Computed values

When SnO (Pmn21) is calculated with rVV10, the lowest optical phonon frequency at Γ (imaginary shown as negative) is 93.46 1/cm.

We ran PBEsol on titanium zinc silicide (TiZn₂Si) (#123) (+2% (001) biaxial strain) and found that its lowest optical phonon frequency at Γ (imaginary shown as negative) is 149.8 1/cm.

We ran r2SCAN+D3(BJ) on ordered GaTe₀.₅S₀.₅ (#186) (4 GPa) and found that its lowest optical phonon frequency at Γ (imaginary shown as negative) is 28.71 1/cm.

When Ge7Si (Cm) is calculated with LDA, the lowest optical phonon frequency at Γ (imaginary shown as negative) is 64.91 1/cm.

When titanium monotelluride (#109) is calculated with r2SCAN, the lowest optical phonon frequency at Γ (imaginary shown as negative) is 111.1 1/cm.

When Sc₄As₃S (#65) (lattice fixed to that of Sc₄As₃Se) is calculated with PBEsol, the lowest optical phonon frequency at Γ (imaginary shown as negative) is 110.9 1/cm.

We ran HSE06 on barium monosilicide (#63) and found that its lowest optical phonon frequency at Γ (imaginary shown as negative) is 79.40 1/cm.

When MgLaCu2 (Fm-3m) (+1.2% biaxial strain in the (111) plane) is calculated with HSE06, the lowest optical phonon frequency at Γ (imaginary shown as negative) is 57.33 1/cm.

When titanium gallium nitride (Ti₂GaN) (#166) (applied [11̄00]–[0001] shear of +1.5%) is calculated with PBEsol, the lowest optical phonon frequency at Γ (imaginary shown as negative) is 128.2 1/cm.

When SrNa₂GeCl₆ (#146) is calculated with PBEsol, the lowest optical phonon frequency at Γ (imaginary shown as negative) is 69.71 1/cm, the mean clamped-ion dielectric constant is 3.223, the orientationally averaged refractive index in the long-wavelength limit is 1.795 and the extraordinary minus ordinary refractive index is 0.000.

We ran PET-MAD-S 1.6 (machine-learned potential) on the Hf-Zr-Pd-Zn compound Hf₂ZrPd₃Zn₆ (#44) and found that its lowest optical phonon frequency at Γ (imaginary shown as negative) is 15.31 1/cm.

When the Ta-Al compound Ta₂Al (#139) is calculated with MACE-MPA-0 (machine-learned potential), the lowest optical phonon frequency at Γ (imaginary shown as negative) is 104.1 1/cm.

When actinium potassium selenide (AcKSe₂) (#166) is calculated with PBEsol, the lowest optical phonon frequency at Γ (imaginary shown as negative) is 84.94 1/cm, the mean clamped-ion dielectric constant is 5.100, the orientationally averaged refractive index in the long-wavelength limit is 2.258 and the extraordinary minus ordinary refractive index is -0.292.

When Zn5NiO6 (C2/m) (+1.5% shear strain between [100] and [010]) is calculated with r2SCAN, the lowest optical phonon frequency at Γ (imaginary shown as negative) is 137.6 1/cm.

When CdMgSSe (#156) (biaxially strained by +3% in the (0001) plane, cell otherwise fixed) is calculated with PBEsol, the lowest optical phonon frequency at Γ (imaginary shown as negative) is 29.11 1/cm.

We ran r2SCAN on SC16 gallium arsenide (biaxially strained by +2.25% in the (111) plane, cell otherwise fixed) (remark: doubtful: differences from other cells or methods may come from unequal k-meshes, smearings or other settings) and found that its lowest optical phonon frequency at Γ (imaginary shown as negative) is 69.82 1/cm.